Calculated properties

[transition-state theory on r2SCAN+rVV10] amorphous InGaZnO4, reaction In-O + NH3 → In-NH2 + H-O of one molecule with one In-O bond, at one 2.19 Å bond picked as typical, with the attacked In bonded to 6 O, and the leaving O to 4 In at angles of 108°, 112° and 139° to the bond (remark: not checked against measurements; a learned potential made the glass; may be several orders of magnitude too high; the search is unsure in glasses with a metal; the attacked bond doesn't fully break; no tunnelling or back reaction): log₁₀ k (k in s⁻¹, from the reactant complex, 25 °C) = -4.1, log10 of the reaction rate per bond in s⁻¹ at 25 °C, in equilibrium with the gas at 1 bar = -33.2
[transition-state theory on r2SCAN+rVV10] fluorinated silicate glass (SiOF) containing 7 at.% F (Si36F8O68 cell), reaction Si-F + H2S → Si-SH + HF of one molecule with one Si-F bond, one representative site, reacting bond 1.58 Å, attacked Si coordinated by F (1.58 Å) and 3 O (1.61, 1.61, 1.61 Å), leaving F by 1 Si (remark: not checked against measurements; the glass is a bond-switching model; may be several orders of magnitude too high; no tunnelling or back reaction): log₁₀ k (k in s⁻¹, from the reactant complex, 25 °C) = -3.1, log10 of the reaction rate per bond in s⁻¹ at 25 °C, in equilibrium with the gas at 1 bar = -25.2
[transition-state theory on r2SCAN+rVV10] amorphous La2Si2O7, reaction Si-O + CH3OH → Si-OCH3 + H-O of one molecule with one Si-O bond, at one 1.66 Å bond picked as typical, with the attacked Si bonded to 4 O, and the leaving O to 2 Si at an angle of 118° to the bond (remark: not checked against measurements; a learned potential made the glass; other bonds change too; the search is unsure in glasses with a metal; includes the molecule's move from another atom, where it may react more easily; no tunnelling or back reaction): log₁₀ k (k in s⁻¹, from the reactant complex, 400 °C) = 4.3, log₁₀ k (k in s⁻¹, from the reactant complex, 900 °C) = 8.0
[r2SCAN+rVV10 + harmonic transition-state theory on rescaled rev-vdW-DF2 geometries and vibrations] inward transport of atomic oxygen at the NiAl (100) facet terminated by aluminum, 10.6 at./nm² of adsorbed O (7 per simulation cell), surface-to-subsurface migration of the weakest-bound atom between its most stable sites, final depth up to 2.15 Å, others as surface spectators (remark: not checked against measurements; the layer reconstructs the surface, and other reconstructions may be lower; metastable, as a structure with a displaced host atom lies lower; a whole plane shifted sideways, so it may depend on the slab's size; rough, as the saddle is mainly a motion of other atoms; the saddle leads to a state with a displaced host atom): log₁₀ k (T = 200 °C, k in s⁻¹) = -3.6, log₁₀ k (T = 300 °C, k in s⁻¹) = -0.7, log₁₀ k (T = 400 °C, k in s⁻¹) = 1.3
[transition-state theory on r2SCAN+rVV10] non-crystalline GeSe, reaction Ge-Ge + CH3OH → Ge-OCH3 + H-Ge of one molecule with one Ge-Ge bond, at one typical 2.6 Å bond, attacked Ge bonded to 3 Se and 1 Ge, leaving Ge bonded to 2 Se and 1 Ge at 94° and 103° to the bond (remark: not checked against measurements; a learned potential made the glass; may be several orders of magnitude too high; the attacked bond doesn't fully break; no tunnelling or back reaction): log₁₀ k (k in s⁻¹, from the reactant complex, 25 °C) = -18.8, log10 of the reaction rate per bond in s⁻¹ at 25 °C, in equilibrium with the gas at 1 bar = -30.8
[RPBE + harmonic transition-state theory on rescaled rev-vdW-DF2 geometries and vibrations] inward diffusion of O at the Si-terminated hexagonal MoSi2(10-11) surface, starting at the energetically preferred surface site and ending at the preferred site in the first 2.15 Å below the surface, 1.4 O atoms/nm² (remark: not checked against measurements; the saddle leads to a state with a displaced host atom): log₁₀ k (T = 200 °C, k in s⁻¹) = -15.5, log₁₀ k (T = 300 °C, k in s⁻¹) = -10.5, log₁₀ k (T = 400 °C, k in s⁻¹) = -7.0
[RPBE + harmonic transition-state theory on rescaled rev-vdW-DF2 geometries and vibrations] outward N diffusion at RhAl(110) (Al/Rh termination), N coverage 1.3 nm⁻², lowest-energy subsurface site (depth ≤ 2.15 Å) → lowest-energy adsorption site (remark: not checked against measurements): log₁₀ k (T = 200 °C, k in s⁻¹) = 11.1, log₁₀ k (T = 300 °C, k in s⁻¹) = 11.4, log₁₀ k (T = 400 °C, k in s⁻¹) = 11.6
[transition-state theory on r2SCAN+rVV10] amorphous Si4O5N2, reaction Si-O + HBr → Si-Br + H-O of one molecule with one Si-O bond, at one 1.64 Å bond picked for a low transition state and for a low product, with the attacked Si bonded to 3 O and 1 N, and the leaving O to 2 Si at an angle of 94° to the bond (remark: not checked against measurements; a learned potential made the glass; may be several orders of magnitude too high; rough, as the saddle's unstable mode wasn't resolved; no tunnelling or back reaction): log₁₀ k (k in s⁻¹, from the reactant complex, 25 °C) = 5.2, log10 of the reaction rate per bond in s⁻¹ at 25 °C, in equilibrium with the gas at 1 bar = 4.5
[BEEF-vdW + harmonic transition-state theory on rescaled rev-vdW-DF2 geometries and vibrations] inward transport of atomic sulfur at the ScSi (010) facet terminated by scandium, b > a > c, S at 1.7 atoms per nm², from the best surface site into the best site within the top 2.15 Å (remark: not checked against measurements; run without spin, though it may be magnetic; a whole plane shifted sideways, so it may depend on the slab's size; a lower route may have been missed; the saddle leads to a state with a displaced host atom): log₁₀ k (T = 200 °C, k in s⁻¹) = -31.1, log₁₀ k (T = 300 °C, k in s⁻¹) = -23.6, log₁₀ k (T = 400 °C, k in s⁻¹) = -18.3
[transition-state theory on r2SCAN+rVV10] a-SiCN:H with 21 at.% H (modeled as Si46N32C26H28), reaction Si-C + H2 → Si-H + H-C of one molecule with one Si-C bond, at a representative 1.96 Å Si–C bond, with the attacked Si coordinated by 3 N and 1 C, and the leaving C by 4 Si at 111°, 122° and 127° to that bond (remark: not checked against measurements; the glass is a bond-switching model; other bonds change too; this glass's gap and easiest reactions may be those of defects; no tunnelling or back reaction): log₁₀ k (k in s⁻¹, from the reactant complex, 400 °C) = -6.1, log10 of the reaction rate per bond in s⁻¹ at 400 °C, in equilibrium with the gas at 1 bar = -12.7, log₁₀ k (k in s⁻¹, from the reactant complex, 900 °C) = 1.3, log10 of the reaction rate per bond in s⁻¹ at 900 °C, in equilibrium with the gas at 1 bar = -4.6
[transition-state theory on r2SCAN+rVV10] non-crystalline GeSe2, reaction Ge-Se + H2S → Ge-SH + H-Se of one molecule with one Ge-Se bond, single site chosen for a low-energy product: bond length 2.38 Å, Ge under attack with 4 Se neighbors, departing Se with 2 Ge neighbors and a bond angle of 81° (remark: not checked against measurements; a learned potential made the glass; may be several orders of magnitude too high; no tunnelling or back reaction): log₁₀ k (k in s⁻¹, from the reactant complex, 25 °C) = -9.1, log10 of the reaction rate per bond in s⁻¹ at 25 °C, in equilibrium with the gas at 1 bar = -9.8
[rev-vdW-DF2 + harmonic transition-state theory] near-surface outward diffusion of atomic N in the Si-terminated TaSi2(10-12) slab, N adlayer at 4.9 at./nm² (5 at./cell), only the most weakly held atom starting below the surface, from its energetically preferred site within a depth of 2.15 Å to its preferred surface site (remark: not checked against measurements): log₁₀ k (T = 200 °C, k in s⁻¹) = 8.0, log₁₀ k (T = 300 °C, k in s⁻¹) = 8.9, log₁₀ k (T = 400 °C, k in s⁻¹) = 9.5
[r2SCAN+rVV10 + harmonic transition-state theory on rescaled rev-vdW-DF2 geometries and vibrations] inward diffusion of O at the Co/Si-terminated CoSi2(110) surface, the most weakly bound atom of an adsorbed layer of 9.9 O atoms/nm² (8 per cell), with the others left on the surface, from its most stable site up to 2.15 Å deep to that 2.15 to 4.3 Å deep (remark: not checked against measurements; metastable, as a structure with a displaced host atom lies lower): log₁₀ k (T = 200 °C, k in s⁻¹) = -11.2, log₁₀ k (T = 300 °C, k in s⁻¹) = -6.9, log₁₀ k (T = 400 °C, k in s⁻¹) = -3.9
[RPBE + harmonic transition-state theory on rescaled rev-vdW-DF2 geometries and vibrations] B out-diffusion at the ferromagnetic Ni(100) surface, 1.8 × 10¹⁴ B atoms/cm², migration from the most favorable site 2.15–4.3 Å deep to the most favorable one no deeper than 2.15 Å (remark: not checked against measurements; a whole plane shifted sideways, so it may depend on the slab's size; the saddle leads to a state with a displaced host atom): log₁₀ k (T = 200 °C, k in s⁻¹) = 3.9, log₁₀ k (T = 300 °C, k in s⁻¹) = 5.6, log₁₀ k (T = 400 °C, k in s⁻¹) = 6.7
[transition-state theory on r2SCAN+rVV10] non-crystalline Al3O3N, reaction Al-O + HCl → Al-Cl + H-O of one molecule with one Al-O bond, single representative site, d(Al–O) = 1.76 Å, attacked Al coordination: 2 O + 2 N, leaving O coordination: 3 Al, ∠Al–O–Al = 93° and 137° to the breaking bond (remark: not checked against measurements; a learned potential made the glass; other bonds change too; the search is unsure in glasses with a metal; the attacked bond doesn't fully break; no tunnelling or back reaction): log₁₀ k (k in s⁻¹, from the reactant complex, 400 °C) = 12.6, log10 of the reaction rate per bond in s⁻¹ at 400 °C, in equilibrium with the gas at 1 bar = -22.8, log₁₀ k (k in s⁻¹, from the reactant complex, 900 °C) = 12.8, log10 of the reaction rate per bond in s⁻¹ at 900 °C, in equilibrium with the gas at 1 bar = -10.9
[transition-state theory on r2SCAN+rVV10] non-crystalline ZnSnO3, reaction Zn-O + H2O → Zn-OH + H-O of one molecule with one Zn-O bond, one typical scissile bond of 2.06 Å, first coordination shell of the attacked Zn: 4 O, of the leaving O: 3 Zn, 1 Sn at 86°, 109° and 118° from the bond (remark: not checked against measurements; a learned potential made the glass; other bonds change too; may be several orders of magnitude too high; the search is unsure in glasses with a metal; includes the molecule's move from another atom, where it may react more easily; no tunnelling or back reaction): log₁₀ k (k in s⁻¹, from the reactant complex, 25 °C) = 8.1